Simulation summary

Crystal  Space group  Case  Theory  Remark  Result
wurtzite AlN with Lu replacing Al at the 180° domain wall on (11-20)  -  armchair inversion domain boundary, charge state 0, one defect per 107 Å² of wall area  r2SCAN+rVV10  not checked against measurements  E_b to the domain wall (positive if attractive) 0.026 eV; abs(E_domain 1 − E_domain 2) of the defect 0.000 eV
a-SiO₂ functionalized with OH at 4.1 groups/nm²  -  C atom (in a molecule with no bond to the surface; bonded to 2 H and 2 C; C-C 1.48 to 1.52 Å) of intact adsorbed butanal, θ = 0.69 nm⁻²  PBEsol ΔSCF on r2SCAN+rVV10 geometries  not checked against measurements; one small patch, and a learned potential made the glass; the surface is metastable, as it has a lower form; at best metastable, as a reacted form is lower  core-level C 1s binding-energy shift (relative to C bonded to 2 H and 2 C in gaseous butanal, 1.50 and 1.52 Å from its heavy neighbours) -0.31 eV
interstitial Cd in a-SiCN:H with 39 at.% H  -  charge state 0, averaged over cells  DD-PBE0 on r2SCAN geometries  not checked against measurements; the glass is a bond-switching model  activation barrier for moving 10 Å from the ground-state site 1.02 eV
diamond cubic Si  Fd-3m  complex of substitutional tin and carbon in an interstitial position, charge +1, spin 1/2, about Cs symmetry, nucleus: Sn with 4 Si at 2.55 to 2.70 Å, part of the defect, 3.88 Å from the atom with the most spin  HSE06  sensitive to the k-mesh  Voronoi spin population of the atom 0.000 electrons; N_p↑ − N_p↓ in the atom's PAW sphere -0.001 electrons
Mo(110) with half a monolayer of O adsorbed at three-fold hollows in a (2×1) pattern  -  C atom (bonded to 2 O and C) of intact adsorbed acetic acid, θ = 0.89 nm⁻²  r2SCAN+rVV10  -  shortest C–O bond 1.26 angstrom; max. C-O bond distance 1.29 angstrom; interatomic distance between bonded C atoms 1.48 angstrom; vertical position with respect to the top non-H surface atom prior to adsorption 1.9 angstrom
monoclinic ordered Hf₀.₅Zr₀.₅O₂  Pc  complex of yttrium replacing zirconium and hydrogen in an interstitial position, polar orthorhombic phase, Hf and Zr in alternate (001) planes, charge -2, C1 symmetry, local vibrational mode: the 3rd highest of 3  r2SCAN  -  H→D isotope shift of the defect's harmonic vibrational frequency -281.3 1/cm; H/D wavenumber ratio in the harmonic approximation on deuteration of the defect 1.339
reaction [In(H₂O)₆]³⁺ + C₂H₆O₂ ⇌ [In(C₂H₆O₂)(H₂O)₅]³⁺ + H₂O in aqueous solution  -  ligand, in any protonation state: ethylene glycol  PBE0-D3(BJ)/SMD//B3LYP-D4 with no outer waters  the same calculation in ωB97M-V/SMD missed its lab check; the method's mean absolute error on like measurements is 8.8 log units  log K for binding at 25 °C -0.3
monoclinic HfO₂  -  lithium in an interstitial position  r2SCAN  this charge state isn't settled  closest lithium–oxygen distance, charge state 0 1.84 angstrom
hexagonal YMgPd  P-62m  r2SCAN-optimized geometry  LAK + Boltzmann transport with a constant relaxation time  the same calculation in r2SCAN missed its lab check on Hall coefficients for a constant mean free path; the mean Hall coefficient's sign depends on the scattering that is assumed; so anisotropic that a polycrystal's value can lie far from the mean  295 K ordinary Hall coeff. (low field, B along a, − for electrons, + for holes) -1.13 ×10⁻¹⁰ m³/C; 295 K low-field ordinary Hall coefficient (B along c, electrons negative, holes positive) -11.1 ×10⁻¹⁰ m³/C; orientation-averaged normal Hall coefficient at 295 K (low field, negative for n-type conduction) -4.46 ×10⁻¹⁰ m³/C
hydrogenated amorphous silicon carbonitride (a-SiCN:H, 39 at.% H, Si₃₆N₂₂C₂₈H₅₄ cell)  -  reaction Si-C + H2 → Si-H + H-C of one molecule with one Si-C bond, for one 1.89 Å bond chosen to give a low-energy product, with 1 H, 1 N and 2 C around the Si under attack and 1 H plus 3 Si around the leaving C, at 90°, 110° and 146° to the bond  transition-state theory on r2SCAN+rVV10  not checked against measurements; the glass is a bond-switching model; may be several orders of magnitude too high; no tunnelling or back reaction  log10 rate coefficient (s⁻¹, molecule already at the bond, 25 °C) -30.2; log10 per-bond rate (s⁻¹, equilibrated with 1 bar of gas, 25 °C) -31.6
non-crystalline In-Ga oxide of metal composition In:Ga = 2:1  -  O atom (bonded to 2 In and 1 Ga; 2.83 Å from the defect) at an O vacancy (charge +2; the missing O was bonded to 3 In and 1 Ga; nearest metals Ga at 2.1 Å, In at 2.4 Å, In at 2.6 Å, Ga at 3.2 Å and In at 3.3 Å)  r2SCAN  not checked against measurements; a learned potential made the glass; without the cell's charged background, about 0.2 eV higher per unit of positive charge; with the core hole its sign may differ  initial-state O 1s core-level shift (CLS) from the mean O binding energy in the defect-free film 0.05 eV; change in the atom's initial-state O 1s binding energy on introducing the defect 0.21 eV
RhAl  Pm-3m  stoichiometric crystal  r2SCAN + transition-state theory with r2SCAN vibrations  this method missed its lab check on diffusion in compounds; a lower path may exist  local Arrhenius slope −k_B ∂ln D/∂(1/T) at 300 °C for net-transport, non-tracer D of whole formula units 3.98 eV; common logarithm of the net-transport formula-unit diffusivity (not a tracer diffusivity) in cm²/s at 100 °C -55.7; common logarithm of the net-transport formula-unit diffusivity (not a tracer diffusivity) in cm²/s at 300 °C -36.9; common logarithm of the net-transport formula-unit diffusivity (not a tracer diffusivity) in cm²/s at 400 °C -31.7; pre-exponential factor of the net-transport (non-tracer) diffusion coefficient of whole formula units 0.01 cm²/s; activation volume ΔV* of the net-transport diffusion coefficient of complete formula units (not a tracer coefficient) 1.33 atomic volumes
SiH overlayer on tetragonal MoSi₂(112) with Si termination  -  lateral cell area: 1.24 nm²  optB88-vdW//rev-vdW-DF2  not checked against measurements; the surface itself rearranges; at best metastable in rev-vdW-DF2  average formation energy per adsorbed species at 12.1 per square nanometre, relative to SiH₄ and H₂ in the gas phase -0.04 eV; average formation energy per adsorbed species at 12.9 per square nanometre, relative to SiH₄ and H₂ in the gas phase -0.01 eV
rock-salt MgO  -  phosphorus replacing oxygen, defect charge +1, electronic spin 1, close to trigonal D_3d symmetry  r2SCAN on HSE06 geometries  -  sum of Mg atomic spin populations 0.23 electrons; sum of O atomic spin populations 0.64 electrons; sum of P atomic spin populations 1.13 electrons
4H-SiC  P63mc  interstitial Ir, net spin 1 μB at charge 0 and 0 μB at charge -1  DD-r2SCAN  such values missed their lab check  vertical emission energy for radiative electron capture at charge state 0 0.78 eV; vertical absorption energy for exciting an electron from the defect at charge -1 to the conduction band 1.89 eV; vertical emission energy for radiative capture of a hole by the defect in charge state -1 1.62 eV; E_opt (vertical), hole photoionization to the valence band from charge 0 2.72 eV
the gas-phase dissociation WO2Me2 → WO2Me + CH3  -  -  PBE0-D3(BJ)//ωB97X-D3(BJ)  not checked against measurements  bond cleavage energy at 0 K 3.52 eV
pristine W(110)  -  surface W atom (bonded to 10 W, and to C of the adsorbate; level with the adsorbate-free surface's top heavy atom) beside the adsorbed product of the step SiMe3* → SiMe2* + Me* (earlier: SiMe3(NMe2) dissociates at its bond to NMe2), θ = 0.88 nm⁻²  r2SCAN+rVV10  the product may have lower forms  d_min(W–W) 2.67 angstrom; largest bond length d(W–W) 3.20 angstrom; interatomic distance of the W-C bond (substrate to adsorbate) 2.25 angstrom
the gas-phase dissociative ionization e⁻ + MnCl(CO)3 → MnCl(CO)2 + CO⁺ + 2 e⁻  -  -  ωB97M-V//ωB97X-D3(BJ)  not checked against measurements  0 K thermochemical threshold energy 14.80 eV
hcp Re (10-13)[1-210] symmetric tilt boundary  -  -  PBEsol with spin–orbit coupling + Landauer transport  the same calculation in r2SCAN missed its lab check  resistance–area product (RA) 0.823 fΩ m²; mean electron reflection probability 45.3 %; Landauer conductance per unit area 0.5506 ×10¹⁵ S/m²
(Gd_Hf, V_O) defect pair at the 180° domain wall parallel to (010) in the polar orthorhombic Pca2₁ phase of HfO₂  -  tetragonal distortion in phase across the boundary, polar layers not offset, net charge +1, pair at nonpolar parent coordinates (0, 0, 0) and (0.25, -0.25, 0.25), O site of coordination number 3, 53 Å² of boundary per pair  r2SCAN+rVV10  not checked against measurements; uncorrected for its images' field, which can attract the wall; the defect changes its form as the wall passes  abs(E_domain 1 − E_domain 2) of the defect 0.093 eV
gas-phase dissociative electron attachment e⁻ + n-C3F7OCH3 → CH3OCFCF2CF3 + F⁻  -  parent molecule: heptafluoropropyl methyl ether  PBE0-D3(BJ)//ωB97X-D3(BJ)  not checked against measurements  0 K thermochemical threshold energy 1.75 eV
rutile-type TiO₂ with 1 Sc on the Ti sublattice and 1 Cl on the O sublattice per 8-formula-unit cell  -  lowest-energy configuration found, relaxed to zero stress, space group Cm, parent rutile axes with a ≤ b  PBEsol  not checked against measurements  cell parameter a 4.716 angstrom; lattice parameter b 4.723 angstrom; cell length c 3.008 angstrom; V_cell/Z 33.41 Å^3; max(abs(α − 90°), abs(β − 90°), abs(γ − 90°)) 4.0 °
ZnEt2 adsorbed on hydroxylated α-Al2O3(0001), with 15.3 bridging OH per nm²  -  adsorbed as the whole molecule, 0.73 per square nanometre  RPA@PBEsol//r2SCAN+rVV10  not checked against measurements  energy of adsorption, negative when adsorption is favorable -0.56 eV
amorphous In-Ga-Zn oxide (In:Ga:Zn = 1:3:2)  -  O atom (bonded to 3 Zn; to 1 Ga and 2 Zn without the defect; 2.70 Å from the defect) at an O vacancy (charge +2; the missing O was bonded to 1 In, 1 Ga and 1 Zn; nearest metals In at 2.2 Å, Ga at 2.5 Å, Zn at 2.7 Å, Zn at 3.0 Å and Ga at 3.8 Å)  r2SCAN  such values missed their lab check; a learned potential made the glass; includes a lasting rearrangement of the glass  ¹⁷O QCC (C_Q) 5.71 MHz; electric-field-gradient (EFG) asymmetry η 0.28
cleavage of the Si–N bond of the silicon nitride cluster model Si(NH₂)₃-NHSi(NH₂)₃ by H₃PO₄ in aqueous solution  -  associative pathway, 3 additional explicit waters, etchant concentration 1 mol/L  ωB97M-V/C-PCM//B3LYP-D4  this method missed its lab check; the change with temperature is unreliable; probably overstates the barrier, as another protonated group would leave first; ωB97M-V's Si-N barriers are far below those from measured etch rates  log10 of the per-bond transition state theory rate in s⁻¹ at 80 °C in 1 M etchant 5.9; log10 of the per-bond transition state theory rate in s⁻¹ at 160 °C in 1 M etchant 7.2
non-crystalline In-Zn oxide of metal composition In:Zn = 2:1  -  In atom (bonded to 5 O and 1 H; to 5 O without the defect; 2.02 Å from the defect) at an O vacancy holding two H (charge 0; as two H on metals; the missing O was bonded to 4 In; nearest metals In at 2.1 Å, In at 2.2 Å, In at 2.7 Å, In at 3.0 Å and In at 3.5 Å)  LAK on r2SCAN geometries  such values missed their lab check, which had only other elements; a learned potential made the glass; the structure isn't a minimum in HSE06  ¹¹⁵In quadrupolar coupling constant C_Q -123 MHz
orthorhombic HfSi(100)  Pnma  outer planes as cut: Hf/Hf/Si/Si at depths of 0.0/1.0/1.9/2.5 Å, axes: 6.9 × 3.8 × 5.2 Å  r2SCAN+rVV10//rev-vdW-DF2  not checked against measurements  specific surface energy (at mid-range chemical potentials) 3.52 J/m2
2H-WSe₂  -  magnesium replacing tungsten  r2SCAN+rVV10 with HSE06 band edges  -  ε(0/-) − E_v 0.38 eV; E_c − ε(0/-) 1.12 eV; ε(-/2-) − E_v 1.07 eV; E_c − ε(-/2-) 0.43 eV
wurtzite-structure AlN containing 4.17 at.% zinc and 4.17 at.% titanium relative to total cations  -  fully relaxed, single Al₄₄Zn₂Ti₂N₄₈ SQS, single domain  r2SCAN  not checked against measurements  stiffness matrix element C11 389 GPa; stiffness matrix element C12 139 GPa; stiffness matrix element C13 110 GPa; stiffness matrix element C33 361 GPa; stiffness matrix element C44 116 GPa
TiO₂ anatase  -  (100) film at -2% biaxial strain, space group Imma, the ideal anatase cell's axes  PBEsol  the same calculation in r2SCAN+rVV10 missed its lab check; r2SCAN+rVV10 missed a lab check of how strain shifts anatase's soft mode  frequency of the a-polarised soft phonon 178 1/cm; soft-mode wavenumber along b 269 1/cm; soft-mode wavenumber along c 350 1/cm; relative contribution of the soft mode to the lattice dielectric constant along a 0.89; ratio of the soft-mode dielectric strength to the ionic permittivity along b 0.66; Δε_soft/ε_ion along c 0.99
Ta vacancy on the Si/Ta-terminated (101) surface of CuAl₂-type Ta₂Si  -  bulk-terminated, minimum-surface-energy termination  PBEsol  not checked against measurements; this ideal face wouldn't be stable in equilibrium  effective formation energy at 300 °C relative to the stoichiometric bulk crystal 0.21 eV
gaseous YH2(OH)  -  name: dihydrido(hydroxo)yttrium  binary-encounter-Bethe (BEB) theory on Hartree-Fock orbitals with an ωB97M-V threshold  not checked against measurements; Hartree-Fock's electronic state may differ from DFT's  total electron impact ionisation cross-section at 10 eV 0.205 Å²; total electron impact ionisation cross-section at 12 eV 0.975 Å²; total electron impact ionisation cross-section at 15 eV 2.25 Å²; total electron impact ionisation cross-section at 20 eV 4.02 Å²; total electron impact ionisation cross-section at 30 eV 5.99 Å²; total electron impact ionisation cross-section at 50 eV 7.30 Å²